Q: What does HSE06 on r²SCAN geometries give for an O atom (bonded to 1 In, 1 Ga and 1 Zn at 1.82 to 2.05 Å) in low-density a-InGaZnO₄ (ρ = 5.53 g/cm³) (pristine structure from quench run 2) (remark: such values missed their lab check; a learned potential made the glass)?
A: The NQCC C_Q for ¹⁷O is 4.86 MHz.